Compound  System  Functional  Smallest-magnitude principal component of the carbon-13 HFC tensor [MHz]  Intermediate-magnitude principal value of the ¹³C hyperfine tensor [MHz]  A(¹³C) principal value (largest in magnitude) [MHz]  Core-polarization correction to the ¹³C Fermi-contact hyperfine coupling [MHz]
3C-SiC  defect pair of a vacancy on the C sublattice and a vacancy on the Si sublattice (VC–VSi), 3C polytype, charge 0, spin 1, about C3v symmetry, nucleus: C with 3 Si at 1.83 Å, with the most spin, mean of 3 alike  HSE06  47.3  47.9  117  -26.0